Calculated properties

With r²SCAN+rVV10, we obtain for GeS2-II a net magnetization of 0.00 μB per atom.
Calculations on ThO2 (Fm-3m) with DFT (r2SCAN) yield a net magnetization of 0.00 μB per atom.
With r²SCAN+rVV10, we obtain for Ca5Y3Se8 (R-3m) a net magnetization of 0.00 μB per atom.
Calculations on CuTb2CsSe4 (Cmcm) with DFT (r2SCAN) (remark: 4f moments left out) yield a net magnetization of 0.00 μB per atom.
Calculations on Pd2Ti2La (C2/m) with DFT (r2SCAN) yield a net magnetization of 0.00 μB per atom.
Calculations on cubic MnSrO3 with DFT (r2SCAN) yield a net magnetization of 0.00 μB per atom.
With r²SCAN+rVV10, we obtain for AgIn3Sb2Te2 (C2) a net magnetization of 0.00 μB per atom.
Calculations on monoclinic NbAlO4 (C2/m) with DFT (r2SCAN) yield a net magnetization of 0.00 μB per atom.
With DFT (r2SCAN), we obtain for K2NHS2O6 (C2/c) a net magnetization of 0.00 μB per atom.
With DFT (r2SCAN), we obtain for Ni4ScSi (Cmmm) a net magnetization of 0.00 μB per atom.
With DFT (r2SCAN), we obtain for GaIr2SrSi (I4mm) a net magnetization of 0.00 μB per atom.
With DFT (r2SCAN), we obtain for C15 HfZn2 (Fd-3m) a net magnetization of 0.34 μB per atom.
With DFT (r2SCAN), we obtain for Nb5Sr2O9 (P4/mmm) a net magnetization of 0.00 μB per atom.
Calculations on Ca2InSbN4 (Pmn21) with DFT (r2SCAN) yield a net magnetization of 0.00 μB per atom.
With DFT (r2SCAN), we obtain for CoFeZr (Imma) a net magnetization of 0.93 μB per atom.
Calculations on AlMn2Ge (I4mm) with DFT (r2SCAN) yield a net magnetization of 0.08 μB per atom.
Calculations on GaTi2C MAX phase with DFT (r2SCAN) yield a net magnetization of 0.00 μB per atom.
Calculations on MnPd5H4 (Cmmm) with DFT (r2SCAN) yield a net magnetization of 0.00 μB per atom.
With PBE0, we obtain for Sr5B3O9Br (C222_1) a net magnetization of 0.00 μB per atom.
Calculations on α-NbO2 (I4_1/a) with DFT (r2SCAN) yield a net magnetization of 0.00 μB per atom.
Calculations on Sn6Mn6Sc (P6/mmm) with DFT (r2SCAN) (remark: the magnetic order is undecided) yield a net magnetization of 0.00 μB per atom.
With r²SCAN+rVV10, we obtain for C2N2SeS2 (Pnma) a net magnetization of 0.00 μB per atom.
With r²SCAN+rVV10, we obtain for SnHg2Se4 (I-4) a net magnetization of 0.00 μB per atom.
With DFT (r2SCAN), we obtain for OsCrTa2 (Fm-3m) a net magnetization of 0.00 μB per atom.
With DFT (r2SCAN), we obtain for calcite-type FeBO3 (R-3c) a net magnetization of 0.00 μB per atom.
Calculations on Au (Fm-3m) with revTPSS yield a net magnetization of 0.00 μB per atom.
With DFT (r2SCAN), we obtain for Ti3MoRh (Cmcm) (remark: the magnetic order is undecided) a net magnetization of 0.00 μB per atom.
With r²SCAN+rVV10, we obtain for Ca2Sb (I4/mmm) a net magnetization of 0.00 μB per atom.
With DFT (r2SCAN), we obtain for FeTaSi2 (Immm) a net magnetization of 0.00 μB per atom.
Calculations on Al2CdAu7 (I4/mmm) with DFT (r2SCAN) yield a net magnetization of 0.00 μB per atom.
With DFT (r2SCAN), we obtain for antifluorite SnMg2 (Fm-3m) a net magnetization of 0.00 μB per atom.
With DFT (r2SCAN), we obtain for ReMoTa2 (Fm-3m) a net magnetization of 0.00 μB per atom.